Computed values

| Compound | Case | Theory | Remark | Result |
|---|---|---|---|---|
| α-Al2O3(0001) slab with a fluorinated surface holding 10.2 F per nm² | ligand transfer F* + SiCl2(CH3)2 → Cl* + SiFCl(CH3)2, which hands Cl to a top Al atom (originally bonded to 2 O and 2 F), 1.37 nm² cell | rev-vdW-DF2//r2SCAN+rVV10 | not checked against measurements; the starting site has a lower form | ΔE of the deepest bound state found vs. the separated reactants -1.01 eV; reaction energy from the deepest bound state found to the separated products 0.79 eV |
| LaF3(0001) facet | ligand transfer F* + HI → I* + HF, which hands I to a top La atom (originally bonded to 9 F), 1.33 nm² cell | HSE06-D3(BJ)//r2SCAN+rVV10 | not checked against measurements | ΔE of the deepest bound state found vs. the separated reactants -1.01 eV |
| am-HfO2 with 6.7 F per nm² of surface | ligand transfer F* + Ga(CH3)3 → CH3* + GaF(CH3)2, which hands CH3 to a top Hf atom (originally bonded to 5 F and 1 O), 1.19 nm² cell | ωB97M-V//r2SCAN+rVV10 | not checked against measurements; one patch of a glass that a learned potential made; the surface is metastable, as it has a lower form | ΔE of the deepest bound state found vs. the separated reactants -1.26 eV; reaction energy from the deepest bound state found to the separated products 2.20 eV |
| α-AlF3(01-12) at its fivefold-coordinated site | ligand transfer F* + Sn(acac)2 → acac* + SnF(acac), which hands acac to a top Al atom (originally bonded to 5 F), 1.92 nm² cell | r2SCAN+rVV10 | not checked against measurements | ΔE of the deepest bound state found vs. the separated reactants -4.31 eV; reaction energy from the deepest bound state found to the separated products 2.82 eV |